{"formula": "ordered Cs1.5Rb0.5NaP", "sg": "P3m1, #156", "xc": "LDA (VWN)", "remark": "doubtful: it includes the strain energy of another functional's geometry", "energy of mixing from Rb2NaP and Cs2NaP in the P63/mmc structure [meV/atom]": 3.265}